Calculated properties

With r²SCAN, we obtain for ZrTi₃Zn (space group Cmcm) an ωp of 2.35 eV, an rms Fermi velocity ⟨v_F²⟩^(1/2) of 2.13 ×10⁵ m/s, a λ × ρ0 of 20.5 ×10⁻¹⁶ Ω m², a minimum unscreened plasma frequency of 2.01 eV, a maximum plasma frequency of 2.70 eV and a best-axis ρλ of 15.5 ×10⁻¹⁶ Ω m².
Calculations on Ta₆NbAl (space group Pm3̄) with r²SCAN yield an ωp of 3.02 eV, an rms Fermi velocity ⟨v_F²⟩^(1/2) of 2.90 ×10⁵ m/s and a λ × ρ0 of 16.9 ×10⁻¹⁶ Ω m².
With r²SCAN, we obtain for Sc₁₁Co₄Al₉ (space group Cmmm) an ωp of 2.36 eV, an rms Fermi velocity ⟨v_F²⟩^(1/2) of 2.91 ×10⁵ m/s, a λ × ρ0 of 29.9 ×10⁻¹⁶ Ω m², a minimum unscreened plasma frequency of 1.02 eV, a maximum plasma frequency of 3.48 eV and a best-axis ρλ of 15.6 ×10⁻¹⁶ Ω m².
With r²SCAN, we obtain for Ca₂Ga₃Si (space group Cm) an ωp of 3.71 eV, an rms Fermi velocity ⟨v_F²⟩^(1/2) of 5.65 ×10⁵ m/s, a λ × ρ0 of 21.3 ×10⁻¹⁶ Ω m², a minimum unscreened plasma frequency of 3.21 eV, a maximum plasma frequency of 4.19 eV and a best-axis ρλ of 18.3 ×10⁻¹⁶ Ω m².
Calculations on V₃W₆Cr₂ (space group C2/m) with r²SCAN yield an ωp of 4.20 eV, an rms Fermi velocity ⟨v_F²⟩^(1/2) of 4.90 ×10⁵ m/s, a λ × ρ0 of 15.0 ×10⁻¹⁶ Ω m², a minimum unscreened plasma frequency of 3.58 eV, a maximum plasma frequency of 4.61 eV and a best-axis ρλ of 12.9 ×10⁻¹⁶ Ω m².
Calculations on TaNb12Ir3 (space group Pmmm) with r²SCAN yield an ωp of 3.27 eV, an rms Fermi velocity ⟨v_F²⟩^(1/2) of 3.17 ×10⁵ m/s, a λ × ρ0 of 16.0 ×10⁻¹⁶ Ω m², a minimum unscreened plasma frequency of 2.55 eV, a maximum plasma frequency of 3.62 eV and a best-axis ρλ of 13.3 ×10⁻¹⁶ Ω m².
With r²SCAN, we obtain for Rh5Ir3 (space group Pmm2) an ωp of 8.35 eV, an rms Fermi velocity ⟨v_F²⟩^(1/2) of 5.88 ×10⁵ m/s, a λ × ρ0 of 4.47 ×10⁻¹⁶ Ω m², a minimum unscreened plasma frequency of 7.94 eV, a maximum plasma frequency of 8.77 eV and a best-axis ρλ of 4.10 ×10⁻¹⁶ Ω m².
Calculations on Y₄V₂Zn₃C₃ (space group C2/c) with r²SCAN yield an ωp of 1.36 eV, an rms Fermi velocity ⟨v_F²⟩^(1/2) of 1.79 ×10⁵ m/s, a λ × ρ0 of 50.7 ×10⁻¹⁶ Ω m², a minimum unscreened plasma frequency of 1.24 eV, a maximum plasma frequency of 1.47 eV and a best-axis ρλ of 45.2 ×10⁻¹⁶ Ω m².
Calculations on Sr2Pd4AgBi3 (space group P-4m2) with r2SCAN+rVV10 yield an ωp of 3.99 eV, an rms Fermi velocity ⟨v_F²⟩^(1/2) of 5.72 ×10⁵ m/s, a λ × ρ0 of 18.6 ×10⁻¹⁶ Ω m², a minimum unscreened plasma frequency of 2.79 eV, a maximum plasma frequency of 4.47 eV and a best-axis ρλ of 15.1 ×10⁻¹⁶ Ω m².
With r²SCAN, we obtain for LiPa9O20 (space group P-1) an ωp of 0.71 eV, an rms Fermi velocity ⟨v_F²⟩^(1/2) of 0.82 ×10⁵ m/s, a λ × ρ0 of 87.9 ×10⁻¹⁶ Ω m², a minimum unscreened plasma frequency of 0.58 eV, a maximum plasma frequency of 0.87 eV and a best-axis ρλ of 63.0 ×10⁻¹⁶ Ω m².
Calculations on In₃AsS₂ (space group Immm) with r²SCAN yield an ωp of 5.19 eV, an rms Fermi velocity ⟨v_F²⟩^(1/2) of 9.49 ×10⁵ m/s, a λ × ρ0 of 18.0 ×10⁻¹⁶ Ω m², a minimum unscreened plasma frequency of 4.34 eV, a maximum plasma frequency of 6.37 eV and a best-axis ρλ of 12.3 ×10⁻¹⁶ Ω m².
Calculations on Mg₂ZrAg₃ (space group P4/mmm) with r²SCAN yield an ωp of 5.39 eV, an rms Fermi velocity ⟨v_F²⟩^(1/2) of 6.94 ×10⁵ m/s, a λ × ρ0 of 12.2 ×10⁻¹⁶ Ω m², a minimum unscreened plasma frequency of 3.72 eV, a maximum plasma frequency of 6.06 eV and a best-axis ρλ of 9.76 ×10⁻¹⁶ Ω m².
With r²SCAN, we obtain for YNi₃AuB (space group P6/mmm) an ωp of 4.15 eV, an rms Fermi velocity ⟨v_F²⟩^(1/2) of 4.61 ×10⁵ m/s, a λ × ρ0 of 14.1 ×10⁻¹⁶ Ω m², a minimum unscreened plasma frequency of 3.75 eV, a maximum plasma frequency of 4.84 eV and a best-axis ρλ of 11.9 ×10⁻¹⁶ Ω m².
With r²SCAN, we obtain for Mg4Rh2AlSi (space group P-6m2) an ωp of 5.30 eV, an rms Fermi velocity ⟨v_F²⟩^(1/2) of 7.38 ×10⁵ m/s, a λ × ρ0 of 14.4 ×10⁻¹⁶ Ω m², a minimum unscreened plasma frequency of 1.84 eV, a maximum plasma frequency of 6.35 eV and a best-axis ρλ of 10.5 ×10⁻¹⁶ Ω m².
Calculations on BaTaO₃ (space group Pm3̄m) with r²SCAN yield an ωp of 4.89 eV, an rms Fermi velocity ⟨v_F²⟩^(1/2) of 7.36 ×10⁵ m/s and a λ × ρ0 of 15.1 ×10⁻¹⁶ Ω m².
With r²SCAN, we obtain for Nb₅V₂Mo₅ (space group C2/m) an ωp of 5.93 eV, an rms Fermi velocity ⟨v_F²⟩^(1/2) of 5.35 ×10⁵ m/s, a λ × ρ0 of 8.30 ×10⁻¹⁶ Ω m², a minimum unscreened plasma frequency of 5.64 eV, a maximum plasma frequency of 6.23 eV and a best-axis ρλ of 7.45 ×10⁻¹⁶ Ω m².
Calculations on ZrCu₄In (space group F4̄3m) with r²SCAN yield an ωp of 3.81 eV, an rms Fermi velocity ⟨v_F²⟩^(1/2) of 3.94 ×10⁵ m/s and a λ × ρ0 of 14.0 ×10⁻¹⁶ Ω m².
With r²SCAN, we obtain for LaYRhZn (space group F-43m) an ωp of 4.74 eV, an rms Fermi velocity ⟨v_F²⟩^(1/2) of 5.89 ×10⁵ m/s and a λ × ρ0 of 12.9 ×10⁻¹⁶ Ω m².
Calculations on Ba₂Au₄In₂Al (space group I4/mmm) with r²SCAN yield an ωp of 5.09 eV, an rms Fermi velocity ⟨v_F²⟩^(1/2) of 8.01 ×10⁵ m/s, a λ × ρ0 of 16.1 ×10⁻¹⁶ Ω m², a minimum unscreened plasma frequency of 5.03 eV, a maximum plasma frequency of 5.22 eV and a best-axis ρλ of 15.0 ×10⁻¹⁶ Ω m².
Calculations on LiScPtAl (space group F4̄3m) with r²SCAN yield an ωp of 4.21 eV, an rms Fermi velocity ⟨v_F²⟩^(1/2) of 3.87 ×10⁵ m/s and a λ × ρ0 of 11.2 ×10⁻¹⁶ Ω m².
Calculations on Zr₂TiCo₃ (space group Imma) with r²SCAN yield an ωp of 3.85 eV, an rms Fermi velocity ⟨v_F²⟩^(1/2) of 3.99 ×10⁵ m/s, a λ × ρ0 of 14.4 ×10⁻¹⁶ Ω m², a minimum unscreened plasma frequency of 3.74 eV, a maximum plasma frequency of 3.95 eV and a best-axis ρλ of 14.0 ×10⁻¹⁶ Ω m².
Calculations on Ca7Si3N2 (space group P2/m) with r²SCAN yield an ωp of 2.06 eV, an rms Fermi velocity ⟨v_F²⟩^(1/2) of 4.45 ×10⁵ m/s, a λ × ρ0 of 58.6 ×10⁻¹⁶ Ω m², a minimum unscreened plasma frequency of 0.72 eV, a maximum plasma frequency of 2.84 eV and a best-axis ρλ of 34.7 ×10⁻¹⁶ Ω m².
Calculations on Y₂NiIrAl₄ (space group Amm2) with r²SCAN yield an ωp of 3.79 eV, an rms Fermi velocity ⟨v_F²⟩^(1/2) of 4.31 ×10⁵ m/s, a λ × ρ0 of 16.2 ×10⁻¹⁶ Ω m², a minimum unscreened plasma frequency of 2.90 eV, a maximum plasma frequency of 4.76 eV and a best-axis ρλ of 10.9 ×10⁻¹⁶ Ω m².
Calculations on Ca₂LaRh₂ (space group Immm) with r²SCAN yield an ωp of 3.23 eV, an rms Fermi velocity ⟨v_F²⟩^(1/2) of 4.67 ×10⁵ m/s, a λ × ρ0 of 23.7 ×10⁻¹⁶ Ω m², a minimum unscreened plasma frequency of 2.54 eV, a maximum plasma frequency of 3.97 eV and a best-axis ρλ of 18.5 ×10⁻¹⁶ Ω m².
With r²SCAN, we obtain for MoCu₄ (space group I4/mmm) an ωp of 6.50 eV, an rms Fermi velocity ⟨v_F²⟩^(1/2) of 7.23 ×10⁵ m/s, a λ × ρ0 of 9.21 ×10⁻¹⁶ Ω m², a minimum unscreened plasma frequency of 4.53 eV, a maximum plasma frequency of 7.28 eV and a best-axis ρλ of 7.52 ×10⁻¹⁶ Ω m².
With r²SCAN, we obtain for CaMg₇Cu₅ (space group Imm2) an ωp of 5.08 eV, an rms Fermi velocity ⟨v_F²⟩^(1/2) of 6.51 ×10⁵ m/s, a λ × ρ0 of 13.6 ×10⁻¹⁶ Ω m², a minimum unscreened plasma frequency of 4.95 eV, a maximum plasma frequency of 5.15 eV and a best-axis ρλ of 13.4 ×10⁻¹⁶ Ω m².
Calculations on NiRh3B2 (space group Ibam) with r²SCAN yield an ωp of 3.67 eV, an rms Fermi velocity ⟨v_F²⟩^(1/2) of 3.22 ×10⁵ m/s, a λ × ρ0 of 13.0 ×10⁻¹⁶ Ω m², a minimum unscreened plasma frequency of 3.07 eV, a maximum plasma frequency of 4.02 eV and a best-axis ρλ of 10.6 ×10⁻¹⁶ Ω m².
With r²SCAN, we obtain for Ti5Mn4Al (space group P4/mmm) an ωp of 3.44 eV, an rms Fermi velocity ⟨v_F²⟩^(1/2) of 3.07 ×10⁵ m/s, a λ × ρ0 of 14.2 ×10⁻¹⁶ Ω m², a minimum unscreened plasma frequency of 2.20 eV, a maximum plasma frequency of 3.92 eV and a best-axis ρλ of 10.7 ×10⁻¹⁶ Ω m².
Calculations on Au₈Zn₂Al (space group C2/m) with r²SCAN yield an ωp of 6.60 eV, an rms Fermi velocity ⟨v_F²⟩^(1/2) of 10.1 ×10⁵ m/s, a λ × ρ0 of 12.2 ×10⁻¹⁶ Ω m², a minimum unscreened plasma frequency of 5.97 eV, a maximum plasma frequency of 7.17 eV and a best-axis ρλ of 10.7 ×10⁻¹⁶ Ω m².
Calculations on LaZr (space group Pbcm) with r²SCAN yield an ωp of 2.77 eV, an rms Fermi velocity ⟨v_F²⟩^(1/2) of 2.67 ×10⁵ m/s, a λ × ρ0 of 18.5 ×10⁻¹⁶ Ω m², a minimum unscreened plasma frequency of 2.54 eV, a maximum plasma frequency of 3.03 eV and a best-axis ρλ of 15.7 ×10⁻¹⁶ Ω m².
Calculations on Mg₃Au₃Zn₂ (space group Immm) with r²SCAN yield an ωp of 7.79 eV, an rms Fermi velocity ⟨v_F²⟩^(1/2) of 11.9 ×10⁵ m/s, a λ × ρ0 of 10.2 ×10⁻¹⁶ Ω m², a minimum unscreened plasma frequency of 7.64 eV, a maximum plasma frequency of 8.04 eV and a best-axis ρλ of 9.70 ×10⁻¹⁶ Ω m².
With r²SCAN, we obtain for AuZn4Ga (space group Imma) an ωp of 7.13 eV, an rms Fermi velocity ⟨v_F²⟩^(1/2) of 11.3 ×10⁵ m/s, a λ × ρ0 of 11.6 ×10⁻¹⁶ Ω m², a minimum unscreened plasma frequency of 5.52 eV, a maximum plasma frequency of 8.11 eV and a best-axis ρλ of 9.32 ×10⁻¹⁶ Ω m².